Computed values

r2SCAN meta-GGA gives Na2AsH (#107) an orientationally averaged effective hole mass (harmonic average) of 0.475 m_e.
HSE06 hybrid DFT gives KNaHOCl (#6) (remark: doubtful: it includes the strain energy of another functional's geometry) a ΔE_mix vs. P21/m K2HOCl and P21/m Na2HOCl of 8.644 meV per atom.
HSE06+D3 predicts that arsenic oxychloride (AsOCl) (#129) (in the SbOCl lattice) has a theoretical E_gap of 2.28 eV.
GGA-PBEsol predicts that CaMg3Se4 (#8) (2 GPa) has a lowest q = 0 optical phonon frequency ν_opt (minus sign if imaginary) of 60.06 cm⁻¹, an average electronic part of the relative permittivity of 5.208 and a n∞ (orientational average) of 2.282.